DFT results

formula, space group, functional, mean longitudinal polar phonon [meV]
monoclinic Ba₂Zn₂P₂O, #12, r²SCAN, 36
orthorhombic BaSiN₂, #64, r²SCAN, 52
half-Heusler FeTiTe, -, r²SCAN, 45
orthorhombic Na₂ZnS₂, #72, r²SCAN, 32
hexagonal W₃MoSe₄S₄, #187, r2SCAN+rVV10 and r2SCAN, 36
trigonal CaMg₅Sb₄, #164, r2SCAN+rVV10 and r2SCAN, 26
beta-Si3N4, P63/m, r²SCAN, 122
CaY2S4, Pnma, r²SCAN, 41
orthorhombic BaBAsS₄, #62, r2SCAN+rVV10 and r2SCAN, 25
rhombohedral LaCu₃Te₃, #148, r2SCAN+rVV10 and r2SCAN, 17
monoclinic Sr₆SbP₃, #11, r2SCAN+rVV10 and r2SCAN, 27
half-Heusler TbPtSb, -, r²SCAN, 17
SiSeS, P21/c, r2SCAN+rVV10 and r2SCAN, 53
monoclinic Pb₃SI₃Br, #11, r2SCAN+rVV10 and r2SCAN, 15
orthorhombic LiSr₃As₂H, #62, r²SCAN, 30
orthorhombic dicalcium plumbide, #62, r²SCAN, 17
Cu2HgO4, I41/a, r²SCAN, 29
In3AsP2, Cc, r2SCAN+rVV10 and r2SCAN, 38
orthorhombic Cu₃TaTe₂S₂, #35, r²SCAN, 34
orthorhombic BaAg₂GeS₄, #23, r²SCAN, 22
Zn2Ti3O8, C2/m, r²SCAN, 70
monoclinic Ba₃Si₂As₄, #15, r2SCAN+rVV10 and r2SCAN, 18
orthorhombic SnGeO₄, #65, r²SCAN, 77
orthorhombic Cu₂SiTe₂Se, #36, r²SCAN, 32
tetragonal Ca₃Ta₂O₈, #88, r²SCAN, 68
tetragonal PtScTaO₆, #102, r²SCAN, 73
rhombohedral CdZnTeSe, #160, r2SCAN+rVV10 and r2SCAN, 25
CuPt-ordered Ga₂AsP, #160, r²SCAN, 42
BaPt4As6, C2/c, r²SCAN, 18
β-LiUO₂(AsO₄), #2, r²SCAN, 63
trigonal WMo₂Se₂S₄, #156, r2SCAN+rVV10 and r2SCAN, 39
VIrGe, F-43m, r²SCAN, 36